Al-on-Si substitution near the SiO2/polar Al0.25Ga0.75N interfaces, 2.4 Å inside a-SiO2, from interface 1, the metal face (0001) of Al0.25Ga0.75N against SiO2, at a 4-fold O-coordinated site; TASK (remark: one site in one model; one charge is only metastable; the same calculation in HSE06 missed its lab check); transition level above valence band of Al0.25Ga0.75N (0/-1): -0.31 eV